DFT results

Task: estimate the HISS result for O interstitial near the amorphous HfO2/amorphous In2O3 interface (6.8 Å into the amorphous In2O3 from interface 1, bonded to 1 In + 2 O at charge +2, bonded to 4 In at charge -2) (remark: one site in one model; a metastable level in HSE06; the glass itself may hold the carrier; the defect moves or rebonds away from this site; its depth differs with its charge; the same calculation in HSE06 missed its lab check).
Answer: Fermi level above the amorphous In2O3 VBM at which charge states +2 and +1 have equal formation energy 2.26 eV